Computed values

## nitrogen substituting for oxygen in amorphous indium gallium zinc oxide (In:Ga:Zn = 2:3:1), averaged over sites
DD-PBE0 results
remark: a learned potential made the glass; not checked against measurements, and a related check on crystals missed
Ec − ε(-/+): 1.46 eV
ε(-/+) − Ev: 2.19 eV

## gaseous InMe3(SMe2)⁻, doublet, in loosely held pieces, anion of: (dimethyl sulfide)trimethylindium
ωB97X-D3(BJ) results
remark: the ion is at best metastable
ZPVE: 4.939 eV